Calculations on YCd4BiO4 [P4/mmm] with r²SCAN yield a G_VRH of 28.59 GPa, a polycrystalline Young's modulus (Hill) of 76.93 GPa, an elastic constant C11 of 124.8 GPa, an elastic constant C12 of 87.06 GPa, an elastic constant C13 of 54.05 GPa and an elastic constant C33 of 115.4 GPa.